First-principles data

Formula; Symmetry; System; Functional; Average electron effective mass [m0]
strontium hafnium zirconium oxide Sr2HfZrO6; Pmna; -; DFT-PBE; 0.61
barium silver zirconium telluride BaAg2ZrTe4; Cmm2; -; DFT-PBE; 0.51
BiGe2SbTe5; P3m1; -; DFT (LDA); 0.09
GeN8Si2Sn3; Imm2; biaxially strained by -0.8% in the (010) plane; DFT-PBEsol; 0.20
KO4ScSi; P63; -; SCAN; 0.55
Cs2RbF3; I4/mmm; -; DFT-PBEsol; 0.42
Pb2SnTiO6; P4/mmm; -; DFT-r2SCAN; 0.79
ordered In0.25Ga0.75S; P3m1; -; DFT (LDA); 0.16